Calculated properties

AlF3(s) (R-3c), etch reaction AlF3(s) + NH3(g) → AlF2(NH2)(g) + HF(g) by HSE06-D3(BJ)//r²SCAN+rVV10 (remark: only r2SCAN+rVV10 has a lab check's verdict) → overall reaction energy per removed atom 3.93 eV
HfO2(-111) (monoclinic, chlorinated surface, 9.2 Cl/nm²), reaction Hf* + 4 Cl* + CH3CN(g) → Hf vacancy + HfCl4(CH3CN)(g) at a top Hf atom (originally bonded to 4 O and 3 Cl), 1.31 nm^2 surface supercell by ωB97M-V//r²SCAN+rVV10 (remark: not checked against measurements; includes the strain of a crowded layer; may include a rearrangement of the surface) → overall reaction energy per removed atom 1.02 eV
ZrF4(s) (C2/c), etch reaction ZrF4(s) + 3 H2(g) → ZrH3F(g) + 3 HF(g) by r²SCAN+rVV10 → overall reaction energy per removed atom 9.70 eV
HfF4(100) with a single HfF4 unit added, reaction Hf* + 4 F* + HBr(g) → HfF3Br(g) + HF(g) at the added Hf atom (originally bonded to 6 F), 1.52 nm^2 surface supercell by r²SCAN+rVV10 (remark: this method missed its lab check on which materials etch) → overall reaction energy per removed atom 2.29 eV
bulk Al2O3 (R-3c), etch reaction 1/2 Al2O3(s) + 3 HCl(g) + NH3(g) → AlCl3(NH3)(g) + 1.5 H2O(g) by r²SCAN+rVV10 → overall reaction energy per removed atom -0.18 eV
amorphous-state ZrF4, reaction Zr* + 4 F* + 2 HCl(g) → Zr vacancy + ZrF2Cl2(g) + 2 HF(g) at a top Zr atom (originally bonded to 6 F), 1.39 nm^2 surface supercell by rev-vdW-DF2//r²SCAN+rVV10 (remark: r2SCAN+rVV10 missed its lab check on which materials etch; one site of one small amorphous model) → overall reaction energy per removed atom 2.85 eV